First-principles data

[r²SCAN+rVV10] vacancy-ordered double perovskite K2TiCl6 (Fm-3m): convex hull distance ΔE_hull = 0.0 meV per atom, cohesive energy (E_coh) = 3.78 eV per atom, crystal density = 2.48 g cm⁻³ [experiment: density = 2.4 g/cm³ (298 K)]
[DFT (r2SCAN)] YIrZn (Pnma, No. 62): E_form = -0.75 eV per atom
[DFT (r2SCAN)] TlSeO3 (P2_1/c, No. 14): E_form = -0.85 eV per atom
[DFT (r2SCAN)] Ni2Pt3Ag (P-3m1): E_form = -0.09 eV per atom
[r²SCAN+rVV10] HgHI (C2, No. 5): valence band DOS mass = 11 mₑ, valence-band effective DOS at 300 K = 8.7e+20 cm⁻³, ΔE(VB1–VB2) = 0.04 eV
[DFT (r2SCAN)] Sn2OF5 (C2/m), 119Sn Mössbauer spectrum: average isomer shift relative to CaSnO3 or SnO2 = 1.09 mm/s
[DFT (r2SCAN)] LiNpVO6 (P-1, No. 2): atomic volume = 14.5 Å³/atom
[r²SCAN+rVV10 shifted to the HSE06 gap] C13H17FO3S (P2_1, No. 4): index of refraction at 589 nm approximately perpendicular to the bc-plane = 1.60, refractive index along the b axis at 589 nm = 1.71, principal index of refraction at λ = 589 nm with vibration direction 3° from c = 1.77
[r²SCAN+U] PbNiUO6 (P312, No. 149): atomic volume = 12.8 Å³/atom
[r²SCAN+U] Mn2Sc2O7 (Fd-3m): ⟨μ_spin(Mn)⟩ including induced moments = 3 Bohr magnetons
[r²SCAN+rVV10] K2Np2VS6 (C2/m), 237Np Mössbauer spectrum: Np Mössbauer isomer shift with respect to NpAl2 = -2 mm/s
[DFT (r2SCAN)] CaY2Ni4Al2 (C2/m, No. 12): EFG Vzz (Ca) = -3.49 ×10²¹ V/m², ηQ(Ca) = 0.07, magnitude of the Ca quadrupole coupling constant = 3.45 MHz, highest ν_NQR(Ca) = 0.738 MHz, EFG Vzz (Y) = -6.22 ×10²¹ V/m², ηQ(Y) = 0.73
[DFT (r2SCAN)] La2RhPt7Ge (Amm2, No. 38): ε2^inter(0.5 eV) = 75, ε2^inter(0.75 eV) = 52, ε2^inter(1 eV) = 43, ε2^inter(1.25 eV) = 43, ε2^inter(1.5 eV) = 35, ε2^inter(2 eV) = 23
[DFT (r2SCAN)] Ba2Sr3Au2 (C2/m, No. 12): shear modulus G = 9.6 GPa, Young's modulus E = 24.1 GPa, Poisson's ratio σ = 0.26, crystal density = 5.20 g cm⁻³, inverse volume compressibility = 16.4 GPa, universal elastic anisotropy index = 0.45
[DFT (r2SCAN)] SrCuCmS3 (Cmcm): EFG Vzz (Sr) = 2.70 ×10²¹ V/m², ηQ(Sr) = 1, magnitude of the Sr quadrupole coupling constant = 19.9 MHz, highest ν_NQR(Sr) = 3.04 MHz, EFG Vzz (Cu) = -1.36 ×10²¹ V/m², ηQ(Cu) = 0.83
[DFT (r2SCAN)] MoMn5 (F-43m, No. 216): Mo 4d projected DOS at the Fermi level (states/eV per Mo atom) = 0.72, Mn 3d projected DOS at the Fermi level (states/eV per Mn atom) = 0.65